First-principles data

CH₃C(O)NCH + O → CH₃C(O)NC + OH reaction with all species adsorbed on Ru(101̄5) by rev-vdW-DF2 (remark: not checked against measurements) → reaction energy E_rxn, non-interacting separate adsorbates -0.07 eV